Computed values

According to transition-state theory on r2SCAN+rVV10, the reaction [C4H9S]* + HfCl4 → Cl* + [C4H9S]HfCl3 at a full inhibitor layer of butanethiol (bound by BuSH → C4H9S* + ½ H2; 5.0 per nm²) on (110)-oriented Mo with a (2×1) superstructure of O in threefold hollows (one O per two surface Mo atoms) (lateral cell area 1.82 nm², under 10 Pa of gas) (remark: not checked against measurements; from a constrained structure, not a true saddle; the products lie above the transition state; the top may be a constrained point on the way into the layer; with estimated vibrations) has an Arrhenius activation energy for reaction from the adsorbed state (250 °C) of 1.25 eV, a log10 of the prefactor of the reaction from the adsorbed state in s⁻¹ at 250 °C of 12.6, a log10(k/s⁻¹) from the adsorbed state at 250 °C of 0.6 and a log10 of the reactive sticking coefficient at 250 °C of -12.1.